First-principles data

crystal, symmetry, case, theory, "near-Fermi-level density of states (DOS, window half-width ≈ 0.2 eV) [states/eV per atom]"
(1 0 1) Nb₄Ru₅Zn surface, #123, 12.3 Å thick film, r2SCAN meta-GGA, 0.524
(1 0 0) TaSiP surface, #129, 5.1 Å thick film, HISS, 0.584
(0 1 0) Pt₅Ag surface, #65, 11.8 Å thick film, DFT (PBEsol), 1.223
BaIrCu, C2/m, "(100) surface, 10.6 Å film", rVV10, 0.574